Q: What does HSE12s give for gold-site niobium in A15 Ta3Au (1 in 8)?
A: The electronic density of states near the Fermi level (within about 0.4 eV) is 0.864 states/eV per atom.

Task: estimate the r2SCAN+SOC result for Cd substituting for Pd (9-fold site) in Pd3Te2 [Cmcm] (8.33% Cd).
Answer: electronic density of states near the Fermi level (within about 0.4 eV) 0.474 states/eV per atom

Task: estimate the GGA-PBEsol result for CaRh3Ge2 [No. 191] (remark: doubtful).
Answer: electronic density of states near the Fermi level (within about 0.4 eV) 0.448 states/eV per atom

Task: estimate the GGA-PBEsol result for zirconium-site hafnium in γ-ZrH (12.5% Hf).
Answer: electronic density of states near the Fermi level (within about 0.4 eV) 0.546 states/eV per atom

Task: estimate the vdW-DF3-opt2 result for neutral interstitial yttrium in YZrAs [No. 139] (30-atom cell).
Answer: electronic density of states near the Fermi level (within about 0.4 eV) 0.753 states/eV per atom

Task: estimate the GGA-PBEsol result for selenium-site chlorine in YScSe2 [No. 166] (1 in 14).
Answer: electronic density of states near the Fermi level (within about 0.4 eV) 0.559 states/eV per atom

Task: estimate the GGA-PBEsol result for MgRh2Si [Cmcm].
Answer: electronic density of states near the Fermi level (within about 0.4 eV) 0.531 states/eV per atom

Q: What does r²SCAN give for iridium-site manganese (14-fold site) in MgTi2CrIr2Al2 [No. 115] (1 in 8) (remark: doubtful: the cells may be in different spin or electronic states, so their differences needn't come from the stated change)?
A: The electronic density of states near the Fermi level (within about 0.4 eV) is 0.296 states/eV per atom, the spin polarization around the Fermi energy is 14.23 % and the net μ_spin per cell is 1.794 μB.

Task: estimate the r²SCAN result for Ta3NiS6 [P6322].
Answer: electronic density of states near the Fermi level (within about 0.4 eV) 0.358 states/eV per atom, spin polarization around the Fermi energy 7.64 % and largest on-site spin moment 1.173 μB

Q: What does HLE17 give for a neutral sulfur vacancy defect (site 6 of 6) in HfSnS3Te [No. 8] (24-atom cell)?
A: The electronic density of states near the Fermi level (within about 0.4 eV) is 0.348 states/eV per atom.

Q: What does MS2 give for Hf3AuN [No. 221]?
A: The electronic density of states near the Fermi level (within about 0.4 eV) is 0.549 states/eV per atom.

Task: estimate the HSE result for neutral interstitial oxygen in MoPt2 [No. 63] (36-atom cell).
Answer: electronic density of states near the Fermi level (within about 0.4 eV) 0.412 states/eV per atom

Q: What does MS0 give for nitrogen-site oxygen (next to 6 Mo) in NbMo2CrN4 [No. 156] (1 in 16)?
A: The electronic density of states near the Fermi level (within about 0.4 eV) is 0.524 states/eV per atom.

Q: What does r2SCAN+SOC give for a neutral tellurium-on-rhodium antisite defect (4-fold site) in Rh2Te [No. 157] (27-atom cell) (remark: doubtful: a label or description may not fit the structure that was computed)?
A: The electronic density of states near the Fermi level (within about 0.4 eV) is 0.438 states/eV per atom.

Q: What does r2SCAN+SOC give for Pd4Zn2GaSn [P4/mmm]?
A: The electronic density of states near the Fermi level (within about 0.4 eV) is 0.359 states/eV per atom.

Task: estimate the GGA-PBEsol result for aluminum-site silicon (site 1 of 2) in RhNiAl2 [No. 123] (1 in 12).
Answer: electronic density of states near the Fermi level (within about 0.4 eV) 0.487 states/eV per atom

Task: estimate the r2SCAN+SOC result for Mg substituting for In in Sc3PtAu2In3 [P31m] (1 in 9).
Answer: electronic density of states near the Fermi level (within about 0.4 eV) 0.473 states/eV per atom

Task: estimate the GAM result for Hf3AlN [Cmcm].
Answer: electronic density of states near the Fermi level (within about 0.4 eV) 0.486 states/eV per atom

Q: What does GGA-PBEsol give for a neutral Ga vacancy in Fe7Ga [I4/mmm] (32-atom cell)?
A: The electronic density of states near the Fermi level (within about 0.4 eV) is 1.004 states/eV per atom, the spin polarization around the Fermi energy is 6.62 %, the net μ_spin per cell is 61.7 μB and the largest on-site spin moment is 2.396 μB.

Task: estimate the GFN1-xTB (tight binding) result for a neutral carbon vacancy defect (site 1 of 2) in Ge2Si2C [No. 8] (50-atom cell).
Answer: electronic density of states near the Fermi level (within about 0.4 eV) 0.184 states/eV per atom

Q: What does r2SCAN-L give for NbAu2Zn3 [No. 123]?
A: The electronic density of states near the Fermi level (within about 0.4 eV) is 0.400 states/eV per atom.

Q: What does r2SCAN+SOC give for a neutral B vacancy in NbVB [I4/mmm] (30-atom cell)?
A: The electronic density of states near the Fermi level (within about 0.4 eV) is 0.495 states/eV per atom.

Q: What does GGA-PBEsol give for Ni substituting for Mo in A15 Mo3Pt [Pm-3n] (1 in 24)?
A: The electronic density of states near the Fermi level (within about 0.4 eV) is 0.945 states/eV per atom.

Task: estimate the r²SCAN result for aluminum-site lead in CaPt2AlGe [No. 129] (10% Pb).
Answer: electronic density of states near the Fermi level (within about 0.4 eV) 0.506 states/eV per atom